First-principles data

Within r2SCAN meta-GGA, the TaCr2 (110) surface in Fd-3m, No. 227 (top layer Cr, then TaCr and, on the other side, top layer TaCr, then Cr) is found to have an average surface energy of 3.54 J m-2 and an isotropic part of the mean tensile surface stress of 3.4 N/m.
Within r2SCAN meta-GGA, the Cu2TiS4 (001) surface in Imma, No. 74 (top layer 2 S, then 2 Cu and, on the other side, top layer Cu, then 2 S) is found to have an average surface energy of 0.41 J m-2 and an isotropic part of the mean tensile surface stress of -0.1 N/m.
Within r2SCAN+rVV10, the ordered AlSb0.5As0.5 (101) surface in I-42d, No. 122 (top layer half a plane of Al, then As and, on the other side, top layer half a plane of Al, then Sb) is found to have an average surface energy of 1.18 J m-2, a filled surface-state level above E_v of 0.90 eV, an unoccupied surface-state depth (E_c − E_ss) of 0.43 eV and an isotropic part of the mean tensile surface stress of 1.1 N/m.
Within r2SCAN meta-GGA, the ScRuGa (101) surface in Imma, No. 74 (top layer Ga, then Sc and, on the other side, top layer Sc, then Ru2Ga) is found to have an average surface energy of 1.62 J m-2 and an isotropic part of the mean tensile surface stress of 1.6 N/m.
the CuBeGaSe3 (51-2) surface in Cm, No. 8 (top layer Se, then CuBeGaSe2 and, on the other side, top layer CuBeGaSe2, then Se) was studied in r2SCAN meta-GGA, where its average surface energy equals 0.46 J m-2 and its isotropic part of the mean tensile surface stress equals 0.5 N/m.
the CoIrZn6 (001) surface in Pmm2, No. 25 (top layer 2 Zn, then CoZn and, on the other side, top layer 2 Zn, then Ir) was studied in r2SCAN meta-GGA, where its average surface energy equals 1.09 J m-2 and its isotropic part of the mean tensile surface stress equals 1.7 N/m.
the Tm2Pt (100) surface in Pnma, No. 62 (top layer Tm, then Pt and, on the other side, top layer Tm, then Tm) was studied in r2SCAN meta-GGA, where its average surface energy equals 1.32 J m-2 and its isotropic part of the mean tensile surface stress equals 2.0 N/m.
Within r2SCAN+rVV10, the Cu2GaAlTe4 (001) surface in I-4, No. 82 (top layer Cu (out of CuGa), then 2 Te and, on the other side, top layer Ga (out of CuGa), then 2 Te) is found to have an average surface energy of 0.71 J m-2 and an isotropic part of the mean tensile surface stress of 0.7 N/m.
the La6Mg23C (100) surface in Fm-3m, No. 225 (top layer 4 Mg, then 4 Mg and La and, on the other side, top layer La4Mg3C, then 4 Mg) was studied in r2SCAN meta-GGA, where its average surface energy equals 0.84 J m-2 and its isotropic part of the mean tensile surface stress equals 0.5 N/m.
the ScHf4N5 (10-11) surface in R-3m, No. 166 (top layer N, then N, Hf, Hf, N and Sc and, on the other side, top layer N, then Hf, Hf, N and Sc) was studied in r2SCAN meta-GGA, where its average surface energy equals 2.51 J m-2 and its isotropic part of the mean tensile surface stress equals 0.3 N/m.
Within r2SCAN meta-GGA, the (110) surface of NaPb3 in Pm-3m (ending in 2 Pb over NaPb and, on the other side, ending in NaPb over 2 Pb) is found to have an average surface energy of 0.40 J m-2 and an isotropic part of the mean tensile surface stress of 0.4 N/m.
the Mg9InBi2 (100) surface in P4/mmm, No. 123 (top layer 6 Mg, then Mg3InBi2 and, on the other side, top layer Mg3InBi2, then 6 Mg) was studied in r2SCAN meta-GGA, where its average surface energy equals 0.64 J m-2 and its isotropic part of the mean tensile surface stress equals 1.5 N/m.
Within r2SCAN meta-GGA, the Hf2GaSb3 (100) surface in P-4m2, No. 115 (top layer HfGaSb, then HfSb2 and, on the other side, top layer HfSb2, then HfGaSb) is found to have an average surface energy of 1.27 J m-2 and an isotropic part of the mean tensile surface stress of 0.9 N/m.
Within r2SCAN meta-GGA, the (01-11) surface of Ba3CaRu2O9 in P-3m1 (ending in CaRu2O6 over O and, on the other side, ending in O over Ba3O) is found to have an average surface energy of 1.13 J m-2, a filled surface-state level above E_v of 0.51 eV and an isotropic part of the mean tensile surface stress of 1.7 N/m.
Within r2SCAN meta-GGA, the (10-10) surface of BaAlSiH in P3m1 (ending in AlH over Si and, on the other side, ending in Ba over Si) is found to have an average surface energy of 0.93 J m-2, an unoccupied surface-state depth (E_c − E_ss) of 0.20 eV and an isotropic part of the mean tensile surface stress of 1.2 N/m.
Within r2SCAN meta-GGA, the La2NiRhGe4 (011) surface in Amm2, No. 38 (top layer La, then Ge and Rh and, on the other side, top layer La, then Ge and Ni) is found to have an average surface energy of 1.20 J m-2 and an isotropic part of the mean tensile surface stress of 1.5 N/m.